Relaxed structures from a DFT study of these cases:
- MoCl5 adsorbed on a full inhibitor layer of butanethiol (bound by BuSH + OH* → C4H9S* + H2O; 3.8 per nm²) on a disordered RuO2 layer on Ru(0001), with 3.8 OH per nm² (a model of ruthenium's native oxide)
- the reaction [C4H9S]* + MoCl5 → Cl* + [C4H9S]MoCl4 at a full inhibitor layer of butanethiol (bound by BuSH + OH* → C4H9S* + H2O; 3.8 per nm²) on a disordered RuO2 layer on Ru(0001), with 3.8 OH per nm² (a model of ruthenium's native oxide)
- MoCl5 adsorbed on a full inhibitor layer of butanethiol (bound by BuSH + OH* → C4H9S* + H2O; 3.8 per nm²), less one molecule per cell, on a disordered RuO2 layer on Ru(0001), with 3.8 OH per nm² (a model of ruthenium's native oxide)
- the reaction MoCl5 → MoCl4* + Cl* at a full inhibitor layer of butanethiol (bound by BuSH + OH* → C4H9S* + H2O; 3.8 per nm²), less one molecule per cell, on a disordered RuO2 layer on Ru(0001), with 3.8 OH per nm² (a model of ruthenium's native oxide)
- the reaction [C4H9S]* + MoCl5 → Cl* + [C4H9S]MoCl4 at a full inhibitor layer of butanethiol (bound by BuSH + OH* → C4H9S* + H2O; 3.8 per nm²), less one molecule per cell, on a disordered RuO2 layer on Ru(0001), with 3.8 OH per nm² (a model of ruthenium's native oxide)

They can include metastable forms and reference structures, such as a clean host or a free molecule. Learned potentials proposed many of the starting structures, and made any amorphous part.

A slab (C20Cl5H46MoO30Ru91S5, net moment 1.8 μB), relaxed in r2SCAN+rVV10 with the first 25 atoms held:
198
Lattice="13.485 0 0 -6.7425 11.6784 0 0 0 30" pbc="T T F"
Ru 1.348 0.779 6
Ru 4.045 0.779 6
Ru 6.742 0.779 6
Ru 9.439 0.779 6
Ru 12.136 0.779 6
Ru 0 3.114 6
Ru 2.697 3.114 6
Ru 5.394 3.114 6
Ru 8.091 3.114 6
Ru 10.788 3.114 6
Ru -1.349 5.45 6
Ru 1.348 5.45 6
Ru 4.045 5.45 6
Ru 6.742 5.45 6
Ru 9.439 5.45 6
Ru -2.697 7.786 6
Ru 0 7.786 6
Ru 2.697 7.786 6
Ru 5.394 7.786 6
Ru 8.091 7.786 6
Ru -4.046 10.121 6
Ru -1.349 10.121 6
Ru 1.348 10.121 6
Ru 4.045 10.121 6
Ru 6.742 10.121 6
Ru 5.398 1.556 8.03
Ru 1.348 3.9 8.028
Ru 6.741 3.882 8.031
Ru 9.432 3.866 8.025
Ru -2.676 6.242 8.015
Ru -0.015 6.245 8.032
Ru 2.722 6.241 8.049
Ru 8.085 6.237 8.021
Ru 6.746 8.545 8.019
Ru 1.352 8.572 8.042
Ru -5.393 10.917 8.045
Ru 5.358 10.911 8.04
Ru 0.007 1.547 8.051
Ru 8.09 1.532 8.079
Ru 10.769 1.541 8.095
Ru 2.694 1.563 8.055
Ru -1.366 3.898 8.055
Ru 4.042 3.896 8.054
Ru 5.397 6.235 8.057
Ru -4.04 8.562 8.055
Ru -1.343 8.571 8.06
Ru 4.071 8.593 8.083
Ru -2.712 10.89 8.062
Ru -0.02 10.894 8.069
Ru 2.7 10.885 8.103
Ru 9.442 5.432 9.988
Ru 1.345 5.524 10.034
Ru 6.726 10.246 10.002
Ru 6.672 0.759 10.146
Ru 12.168 0.843 10.138
Ru 4.072 0.903 10.13
Ru 8.105 3.037 10.103
Ru 5.404 3.093 10.099
Ru 10.754 3.098 10.102
Ru -0.016 3.185 10.057
Ru 2.608 3.158 10.142
Ru 6.773 5.408 10.063
Ru 4.093 5.475 10.131
Ru -2.678 7.745 10.109
Ru 8.186 7.718 10.128
Ru -0.004 7.793 10.129
Ru 2.767 7.797 10.111
Ru -4.191 10.075 10.145
Ru 1.348 0.82 10.176
Ru -1.304 5.454 10.173
Ru 5.421 7.713 10.18
Ru 1.231 10.021 10.165
Ru -1.36 10.074 10.193
Ru 9.412 0.853 10.253
Ru 4.232 10.072 10.284
O 2.585 10.721 11.423
O -0.582 4.255 11.697
O 8.738 2.141 11.85
O 9.466 5.101 11.863
O 4.18 1.406 12.049
O 6.853 5.104 12.01
O 1.233 5.987 12.043
O -2.438 9.835 11.962
O 6.584 0.581 12.126
O 12.355 1.139 12.089
O 2.286 3.421 12.102
O 3.009 7.954 12.087
O -4.967 10.132 12.104
O 5.265 10.052 12.149
O 1.6 0.93 12.219
O 5.64 7.473 12.22
O 8.49 7.522 12.154
Ru 6.952 8.841 12.224
Ru 4.183 3.316 12.338
O 4.157 5.338 12.274
Ru 6.83 11.359 12.264
Ru -3.54 11.491 12.385
Ru -2.159 5.357 12.659
Ru -0.242 7.388 12.685
Ru -2.944 7.946 12.713
Ru 1.699 9.29 12.671
O 10.909 3.41 12.873
Ru -0.735 10.444 12.862
Ru 7.056 2.356 12.962
Ru 0.881 4.425 13.182
Ru 8.264 5.734 13.2
Ru 2.693 6.381 13.299
Ru 5.722 5.918 13.36
O 5.522 3.313 13.625
O 10.382 0.796 13.684
O -1.357 8.581 13.664
O -0.578 5.717 13.754
O -3.384 6.34 13.803
Ru 11.916 1.932 13.878
Ru 9.441 2.457 13.85
O 8.136 3.91 13.877
O 1.305 7.738 13.852
O 0.773 10.337 13.919
O -0.021 2.996 13.978
S -2.223 11.602 14.334
O 4.324 6.948 14.444
H 4.218 10.567 14.407
Cl 7.71 8.984 14.454
S 13.047 0.012 14.649
O 7.129 6.245 14.846
S 7.66 1.31 14.902
S 2.316 4.773 14.946
H 5.432 9.554 15.215
C 4.986 10.545 15.18
H -3.39 9.708 15.291
H 4.283 6.591 15.351
H -1.478 4.625 15.495
H 2.158 0.285 15.626
C -2.924 10.611 15.686
S 10.684 2.654 15.802
H 0.366 5.852 15.764
H 6.967 3.302 16.028
H 2.439 10.416 15.96
H 2.256 7.519 16.074
C -2.226 4.327 16.229
H 10.416 5.015 16.168
C 1.314 5.597 16.237
C 7.2 2.289 16.348
H -2.086 10.321 16.324
H 0.259 8.994 16.356
C -3.94 11.517 16.39
H 11.023 0.377 16.538
H -0.783 7.583 16.474
C 4.433 10.976 16.529
H 5.114 1.903 16.648
Mo 7.253 6.392 16.664
Cl -4.112 7.389 16.695
Cl 5.167 5.167 16.803
C 3.095 10.309 16.832
H 3.333 0.663 16.875
H 8.114 2.321 16.948
C 1.957 6.824 16.862
H -5.329 9.966 16.887
H 0.058 3.092 17.014
H 1.146 4.826 16.99
H 3.248 9.237 16.985
H 6.159 0.554 17.096
C 6.062 1.648 17.129
C -0.151 8.259 17.056
H 5.159 10.757 17.319
H 2.855 6.535 17.413
C -4.827 10.789 17.397
C -1.645 4.275 17.64
Cl 6.22 8.137 17.676
H -5.618 11.485 17.7
H -1.178 5.251 17.822
C 0.968 7.531 17.794
H -0.804 8.778 17.763
H 9.062 0.334 17.919
H -1.15 2.191 17.886
C -0.629 3.154 17.867
Cl 8.133 4.864 18.124
C 2.427 10.931 18.052
H 1.43 10.518 18.224
H 11.027 4.187 18.367
H 1.528 8.246 18.403
H -3.254 9.64 18.367
H 0.547 6.805 18.499
C 6.058 2.101 18.587
H 5.949 3.186 18.627
C -4.108 10.268 18.632
H 3.97 1.688 18.993
H 7.033 1.87 19.031
H 3.019 10.771 18.957
C 0.146 3.328 19.166
H 0.728 4.254 19.164
H -4.779 9.652 19.233
H 0.837 2.5 19.333
H -3.748 11.086 19.258
H 5.054 0.348 19.372
C 4.955 1.436 19.393
H -0.534 3.374 20.02
H 4.979 1.755 20.437

A slab (C20Cl5H46MoO30Ru91S5, net moment 1.2 μB), relaxed in r2SCAN+rVV10 with the first 25 atoms held:
198
Lattice="13.485 0 0 -6.7425 11.6784 0 0 0 30" pbc="T T F"
Ru 1.348 0.779 6
Ru 4.045 0.779 6
Ru 6.742 0.779 6
Ru 9.439 0.779 6
Ru 12.136 0.779 6
Ru 0 3.114 6
Ru 2.697 3.114 6
Ru 5.394 3.114 6
Ru 8.091 3.114 6
Ru 10.788 3.114 6
Ru -1.349 5.45 6
Ru 1.348 5.45 6
Ru 4.045 5.45 6
Ru 6.742 5.45 6
Ru 9.439 5.45 6
Ru -2.697 7.786 6
Ru 0 7.786 6
Ru 2.697 7.786 6
Ru 5.394 7.786 6
Ru 8.091 7.786 6
Ru -4.046 10.121 6
Ru -1.349 10.121 6
Ru 1.348 10.121 6
Ru 4.045 10.121 6
Ru 6.742 10.121 6
Ru 5.394 1.559 8.031
Ru 1.354 3.9 8.031
Ru 6.744 3.884 8.021
Ru 9.426 3.869 8.023
Ru -2.674 6.241 8.017
Ru -0.013 6.243 8.038
Ru 2.72 6.241 8.046
Ru 8.085 6.237 8.02
Ru 6.745 8.545 8.015
Ru 1.355 8.572 8.045
Ru -5.387 10.922 8.043
Ru 5.361 10.914 8.04
Ru 0.003 1.546 8.062
Ru 8.097 1.537 8.069
Ru 10.778 1.536 8.083
Ru 2.69 1.566 8.065
Ru -1.362 3.9 8.053
Ru 4.041 3.896 8.066
Ru 5.399 6.236 8.054
Ru -4.038 8.565 8.056
Ru -1.341 8.569 8.059
Ru 4.076 8.589 8.084
Ru -2.713 10.893 8.061
Ru -0.014 10.89 8.067
Ru 2.702 10.881 8.104
Ru 9.452 5.439 9.99
Ru 1.349 5.517 10.041
Ru 6.734 10.251 9.998
Ru 6.683 0.755 10.127
Ru 4.065 0.909 10.135
Ru 8.098 3.021 10.127
Ru 5.445 3.085 10.1
Ru 10.741 3.094 10.068
Ru -0.021 3.194 10.064
Ru 6.78 5.39 10.055
Ru 4.099 5.469 10.126
Ru 8.185 7.726 10.123
Ru -2.672 7.753 10.116
Ru -0.001 7.793 10.133
Ru 2.777 7.788 10.114
Ru 1.338 0.837 10.177
Ru 12.162 0.836 10.17
Ru 9.421 0.859 10.238
Ru 2.613 3.17 10.162
Ru -1.3 5.456 10.179
Ru 5.433 7.706 10.186
Ru 1.237 10.025 10.169
Ru -4.194 10.08 10.151
Ru -1.358 10.074 10.181
Ru 4.239 10.06 10.283
O 2.61 10.733 11.41
O -0.623 4.221 11.721
O 8.883 2.217 11.851
O 9.545 5.108 11.873
O -2.43 9.944 11.948
O 6.591 0.638 12.047
O 6.922 4.941 12.022
O 1.242 5.958 12.046
O 12.171 1.137 12.133
O 4.174 1.403 12.058
O 2.335 3.389 12.145
O 8.484 7.552 12.132
O 3.049 7.922 12.086
O -5.029 10.173 12.092
O 1.497 0.967 12.212
O 4.16 5.312 12.236
O 5.687 7.438 12.203
Ru 6.928 8.858 12.221
O 5.209 10.027 12.172
Ru 6.714 11.392 12.257
Ru 4.254 3.284 12.364
Ru -3.637 11.542 12.365
Ru -2.132 5.429 12.694
Ru -0.198 7.401 12.685
Ru -2.94 8.038 12.689
Ru 1.755 9.283 12.657
Ru 6.997 2.733 12.76
Ru -0.678 10.486 12.821
Ru 0.884 4.408 13.211
Ru 8.311 5.766 13.174
Ru 5.738 5.83 13.331
Ru 2.714 6.35 13.287
O 11.004 3.679 13.386
O -1.322 8.631 13.604
O 5.504 3.707 13.7
O -0.527 5.751 13.782
O -3.368 6.462 13.786
O 1.348 7.737 13.845
O 8.173 3.943 13.912
O 0.817 10.328 13.886
O 10.343 0.82 14.043
Ru 11.901 1.973 13.998
Ru 9.528 2.52 13.967
O 0.082 2.9 13.992
S -2.24 11.605 14.271
O 4.372 6.884 14.418
S 7.525 1.383 14.526
Cl 7.771 8.983 14.451
S 13.097 0.022 14.641
H 4.233 10.591 14.636
O 7.124 6.218 14.829
S 2.322 4.78 14.961
H 4.338 6.535 15.327
H 5.539 9.557 15.252
H -3.298 9.679 15.306
C 5.099 10.551 15.296
H -1.391 4.564 15.603
H 2.151 0.15 15.713
C -2.837 10.602 15.659
H 5.638 2.056 15.751
H 0.411 5.951 15.755
C 6.706 2.078 15.979
S 10.729 2.638 15.972
H 7.005 3.116 16.096
H 2.364 7.55 16.059
C 1.346 5.662 16.234
H -1.951 10.347 16.248
H 10.518 5.014 16.275
H 0.416 9.073 16.319
C -2.14 4.309 16.352
C -3.828 11.486 16.417
H -0.696 7.722 16.502
H 2.649 10.612 16.518
Mo 7.275 6.25 16.631
C 4.757 10.955 16.721
H 11.39 0.36 16.788
H 3.436 0.703 16.775
Cl -4.108 7.288 16.753
Cl 5.185 5.095 16.862
C 2.04 6.868 16.85
H 6.917 0.161 16.952
H 1.143 4.909 16.997
C -0.015 8.38 17.048
H 0.157 3.114 17.128
H 3.54 9.229 17.14
C 7.04 1.225 17.195
H -5.075 9.922 17.201
C 3.457 10.318 17.199
H 2.928 6.547 17.4
H 5.582 10.681 17.386
H 8.095 1.364 17.459
C -4.514 10.779 17.582
Cl 6.31 8.012 17.704
C -1.547 4.292 17.757
Cl 8.218 4.533 17.842
C 1.083 7.616 17.782
H -0.619 8.953 17.756
H -1.089 5.276 17.913
H -1.025 2.22 18.044
C -0.515 3.188 17.992
H -5.254 11.474 17.997
H 5.104 1.423 18.102
H -2.862 9.573 18.312
C 6.151 1.579 18.385
H 1.673 8.315 18.379
H -2.352 4.211 18.494
H 0.641 6.911 18.496
H 6.252 2.644 18.607
C 3.132 10.747 18.624
H 9.871 0.159 18.706
C -3.562 10.326 18.679
H 2.152 10.393 18.945
H -2.984 11.165 19.075
H 0.851 4.338 19.233
C 0.283 3.404 19.27
H 3.877 10.365 19.326
H 0.991 2.591 19.442
H -0.359 11.357 19.407
H -4.11 9.873 19.508
C 6.487 0.748 19.614
H 7.515 0.924 19.936
H -0.379 3.46 20.137
H 5.828 0.991 20.45

A slab (C20H46O30Ru91S5, net moment 1.3 μB), relaxed in r2SCAN+rVV10 with the first 25 atoms held:
192
Lattice="13.485 0 0 -6.7425 11.6784 0 0 0 27.5" pbc="T T F"
Ru 1.348 0.779 6
Ru 4.045 0.779 6
Ru 6.742 0.779 6
Ru 9.439 0.779 6
Ru 12.136 0.779 6
Ru 0 3.114 6
Ru 2.697 3.114 6
Ru 5.394 3.114 6
Ru 8.091 3.114 6
Ru 10.788 3.114 6
Ru -1.349 5.45 6
Ru 1.348 5.45 6
Ru 4.045 5.45 6
Ru 6.742 5.45 6
Ru 9.439 5.45 6
Ru -2.697 7.786 6
Ru 0 7.786 6
Ru 2.697 7.786 6
Ru 5.394 7.786 6
Ru 8.091 7.786 6
Ru -4.046 10.121 6
Ru -1.349 10.121 6
Ru 1.348 10.121 6
Ru 4.045 10.121 6
Ru 6.742 10.121 6
Ru 5.386 1.558 8.043
Ru 1.349 3.897 8.031
Ru 6.737 3.867 8.026
Ru 9.422 3.872 8.024
Ru -2.67 6.229 8.009
Ru -0.016 6.243 8.034
Ru 2.719 6.238 8.046
Ru 5.391 6.238 8.039
Ru 8.091 6.255 8.016
Ru -4.045 8.554 8.039
Ru -1.34 8.572 8.049
Ru 1.353 8.568 8.036
Ru 6.742 8.56 8.024
Ru -5.37 10.921 8.042
Ru -2.705 10.891 8.046
Ru 0.004 1.542 8.061
Ru 8.092 1.534 8.082
Ru 10.773 1.532 8.091
Ru 2.681 1.566 8.083
Ru -1.361 3.894 8.056
Ru 4.041 3.896 8.063
Ru 4.076 8.591 8.085
Ru -0.011 10.897 8.075
Ru 2.711 10.889 8.096
Ru 5.387 10.912 8.063
Ru 6.775 5.406 10.014
Ru 9.445 5.441 9.985
Ru 1.343 5.515 10.037
Ru 6.828 10.211 10.042
Ru 6.664 0.761 10.149
Ru 8.099 3.029 10.129
Ru 5.398 3.089 10.118
Ru 10.739 3.091 10.078
Ru -0.024 3.172 10.07
Ru 4.086 5.472 10.122
Ru -2.694 7.732 10.075
Ru -0.012 7.79 10.122
Ru 2.766 7.787 10.104
Ru 8.164 7.782 10.139
Ru 1.242 10.022 10.149
Ru -3.985 10.06 10.113
Ru 1.307 0.827 10.179
Ru 12.167 0.834 10.177
Ru 4.038 0.867 10.157
Ru 2.612 3.168 10.168
Ru -1.299 5.445 10.184
Ru 5.413 7.701 10.189
Ru -1.319 10.111 10.176
Ru 9.401 0.852 10.252
Ru 4.241 10.064 10.284
O 2.583 10.723 11.407
O -0.658 4.224 11.732
O -2.751 9.836 11.836
O 8.73 2.148 11.896
O 6.87 5.096 11.943
O 9.503 5.158 11.867
O 1.19 5.934 12.043
O 6.478 0.665 12.102
O 12.015 1.139 12.134
O 4.032 1.337 12.068
O 2.257 3.35 12.13
O 2.96 7.905 12.07
O 1.298 0.981 12.228
O 5.585 7.461 12.175
O 8.428 7.633 12.196
Ru 6.817 8.94 12.22
O 5.07 9.971 12.199
O 4.089 5.281 12.255
Ru 4.158 3.244 12.386
Ru 6.506 11.376 12.409
Ru -3.909 11.509 12.359
Ru -0.259 7.363 12.638
Ru -2.981 7.957 12.633
Ru -2.182 5.406 12.701
Ru 1.667 9.29 12.653
Ru 6.947 2.502 12.843
Ru -0.831 10.5 12.828
O -5.388 10.237 12.884
O 10.861 3.525 13.138
Ru 0.824 4.389 13.204
Ru 8.201 5.82 13.158
Ru 5.737 5.891 13.279
Ru 2.647 6.345 13.277
O -1.38 8.63 13.515
O 5.509 3.653 13.614
O 8.109 3.966 13.769
O -0.581 5.723 13.792
O -3.419 6.427 13.824
O 1.26 7.746 13.827
O 0.716 10.428 13.8
Ru 11.787 1.983 13.996
Ru 9.385 2.496 13.959
O -0.051 2.921 14.005
O 10.235 0.805 14.131
S -2.538 11.361 14.291
O 4.322 6.878 14.403
O 7.1 6.541 14.508
H -3.703 9.281 14.517
H 4.265 10.458 14.591
S 13.018 0.052 14.747
S 7.37 1.526 14.871
S 2.284 4.759 14.957
C -3.173 9.934 15.226
H 4.264 6.546 15.306
H 5.585 9.532 15.316
C 5.07 10.498 15.325
H -1.631 4.769 15.61
H -2.308 9.383 15.594
H 0.353 5.896 15.747
S 10.619 2.745 15.93
H 7.122 3.701 15.855
H 10.153 5.1 15.935
H 7.848 8.873 15.869
H 5.674 2.699 16.03
H 2.328 7.469 16.042
H -4.773 11.155 15.995
C 6.764 2.703 16.121
H 2.498 11.001 16.115
C -2.476 4.5 16.246
C 1.285 5.607 16.233
H 0.418 9.077 16.239
H -0.673 7.705 16.335
C -4.134 10.336 16.334
H -3.615 7.522 16.365
C -5.014 9.148 16.729
H 2.953 9.426 16.734
C 4.549 10.872 16.713
C 1.974 6.816 16.844
H 11.389 0.273 16.865
C -0.047 8.372 16.935
C 3.082 10.501 16.896
H 1.075 4.852 16.993
C -4.23 7.919 17.177
H -3.565 10.7 17.196
H 2.845 6.495 17.428
H 8.305 2.226 17.54
C 7.211 2.271 17.508
H 8.579 7.12 17.488
H 7.787 9.466 17.522
H 5.164 10.397 17.485
H -0.346 3.525 17.558
H -0.707 8.933 17.602
H 6.852 1.257 17.715
C -2.146 4.699 17.724
C 1.008 7.609 17.731
H -1.737 5.713 17.824
H -3.569 8.154 18.017
C -1.152 3.682 18.283
H 10.42 4.677 18.32
H 1.585 8.313 18.335
C 2.563 10.893 18.272
H 9.457 0.283 18.449
H 11.838 2.712 18.384
H 7.061 4.238 18.361
H 0.523 6.927 18.439
H 1.495 10.689 18.373
C 6.709 3.225 18.586
H 5.615 3.265 18.553
H 3.087 10.351 19.065
H 0.01 5.019 19.537
C -0.573 4.1 19.627
C 7.172 2.812 19.976
H 8.264 2.803 20.037
H 0.081 3.327 20.034
H 6.823 1.806 20.223
H -1.364 4.286 20.357
H 6.799 3.493 20.742

A slab (C16ClH37O30Ru91S4, net moment 1.5 μB), relaxed in r2SCAN+rVV10 with the first 25 atoms held:
179
Lattice="13.485 0 0 -6.7425 11.6784 0 0 0 30" pbc="T T F"
Ru 1.348 0.779 6
Ru 4.045 0.779 6
Ru 6.742 0.779 6
Ru 9.439 0.779 6
Ru 12.136 0.779 6
Ru 0 3.114 6
Ru 2.697 3.114 6
Ru 5.394 3.114 6
Ru 8.091 3.114 6
Ru 10.788 3.114 6
Ru -1.349 5.45 6
Ru 1.348 5.45 6
Ru 4.045 5.45 6
Ru 6.742 5.45 6
Ru 9.439 5.45 6
Ru -2.697 7.786 6
Ru 0 7.786 6
Ru 2.697 7.786 6
Ru 5.394 7.786 6
Ru 8.091 7.786 6
Ru -4.046 10.121 6
Ru -1.349 10.121 6
Ru 1.348 10.121 6
Ru 4.045 10.121 6
Ru 6.742 10.121 6
Ru 5.385 1.559 8.046
Ru 1.346 3.897 8.029
Ru 6.742 3.861 8.032
Ru 9.422 3.86 8.032
Ru -2.673 6.232 8.001
Ru -0.015 6.247 8.028
Ru 2.721 6.241 8.045
Ru 5.391 6.237 8.037
Ru 8.091 6.254 8.012
Ru -4.046 8.554 8.039
Ru -1.342 8.571 8.049
Ru 1.354 8.568 8.037
Ru 6.742 8.56 8.022
Ru -5.371 10.92 8.04
Ru -2.704 10.893 8.045
Ru 0.005 1.541 8.061
Ru 8.092 1.537 8.088
Ru 10.771 1.536 8.098
Ru 2.678 1.565 8.08
Ru -1.366 3.889 8.057
Ru 4.044 3.899 8.06
Ru 4.076 8.591 8.089
Ru -0.012 10.898 8.076
Ru 2.713 10.887 8.102
Ru 5.389 10.911 8.067
Ru 6.773 5.408 10.008
Ru 9.443 5.439 9.975
Ru 1.342 5.518 10.026
Ru 6.831 10.2 10.044
Ru 6.654 0.759 10.149
Ru 5.4 3.088 10.125
Ru 10.744 3.087 10.108
Ru -0.024 3.17 10.07
Ru 4.082 5.474 10.119
Ru -2.696 7.731 10.074
Ru -0.017 7.79 10.12
Ru 2.766 7.791 10.111
Ru 8.16 7.785 10.132
Ru 1.241 10.021 10.149
Ru -3.979 10.056 10.113
Ru 1.308 0.822 10.178
Ru 9.401 0.836 10.249
Ru 12.166 0.828 10.17
Ru 4.031 0.87 10.15
Ru 8.096 3.017 10.16
Ru 2.614 3.171 10.157
Ru -1.302 5.447 10.152
Ru 5.414 7.702 10.187
Ru -1.321 10.111 10.169
Ru 4.246 10.059 10.289
O 2.587 10.719 11.408
O -0.644 4.295 11.699
O -2.783 9.827 11.847
O 6.839 5.134 11.93
O 9.488 5.213 11.851
O 8.667 2.034 11.953
O 1.188 5.974 12.029
O 6.412 0.657 12.102
O 12.011 1.068 12.145
O 4.006 1.349 12.06
O 2.258 3.365 12.113
O 2.966 7.929 12.091
O 1.316 0.961 12.231
O 4.064 5.288 12.248
O 5.586 7.469 12.184
O 8.425 7.636 12.198
Ru 6.831 8.939 12.23
O 5.086 9.965 12.22
Ru 4.161 3.249 12.393
Ru 6.543 11.344 12.434
Ru -3.887 11.503 12.39
Ru -0.282 7.39 12.648
Ru -2.995 7.952 12.644
Ru -2.184 5.433 12.673
Ru 1.648 9.299 12.661
Ru 6.866 2.519 12.807
O 10.852 3.445 12.766
Ru -0.853 10.508 12.84
O -5.36 10.209 12.92
Ru 0.823 4.426 13.17
Ru 8.18 5.83 13.15
Ru 5.709 5.898 13.283
Ru 2.627 6.35 13.278
O -1.409 8.639 13.541
O 5.488 3.701 13.631
O 8.111 3.952 13.644
Ru 11.784 2.029 13.83
Ru 9.418 2.523 13.802
O -0.596 5.724 13.772
O -3.435 6.408 13.819
O 1.244 7.757 13.836
O 0.696 10.436 13.806
O -0.033 2.911 13.855
O 10.276 0.891 14.187
H 4.439 7.79 14.316
S -2.518 11.418 14.305
O 4.279 6.842 14.438
O 7.079 6.537 14.504
H 4.379 10.433 14.554
S 13.028 0.167 14.761
S 7.449 1.576 14.848
H -3.304 9.193 14.829
S 2.277 4.72 14.926
C -3.041 10.073 15.423
C 5.084 10.618 15.367
H 5.664 9.706 15.553
Cl 10.729 3.24 15.71
H 7.101 3.797 15.678
H -5.096 10.609 15.691
H 4.891 2.469 15.814
H 0.324 5.786 15.756
H 2.441 10.528 15.858
H -2.145 9.821 15.997
C 6.995 2.803 16.116
H 2.307 7.349 16.13
C 1.257 5.487 16.234
H 0.331 8.866 16.341
C -4.209 10.461 16.313
H 10.925 0.501 16.535
H 2.903 0.889 16.537
H -0.764 7.501 16.508
C 5.591 2.569 16.649
C 4.358 11.104 16.618
C 3.009 10.412 16.788
H 7.745 2.696 16.906
H 5.08 4.632 16.937
H 1.044 4.685 16.947
C 1.945 6.666 16.902
H 3.157 9.337 16.94
H -4.414 9.593 16.952
C -0.107 8.172 17.065
C 2.756 0.015 17.18
H 5.558 1.624 17.204
H 0.664 0.421 17.549
H 3.033 3.24 17.456
C 5.143 3.721 17.544
H 2.822 6.32 17.457
H 4.985 10.949 17.502
H 8.806 0.399 17.786
C 0.983 7.419 17.824
H -0.731 8.744 17.756
H -3.06 11.575 17.755
C 2.212 11.005 17.942
H 1.228 10.541 18.03
C 1.583 0.263 18.119
C 3.802 3.439 18.207
H 5.903 3.911 18.31
H 1.563 8.128 18.421
H 0.53 6.719 18.535
H 1.746 1.146 18.739
H 3.469 4.28 18.818
H -5.318 11.089 18.784
H 3.864 2.559 18.853
H 2.733 10.88 18.895
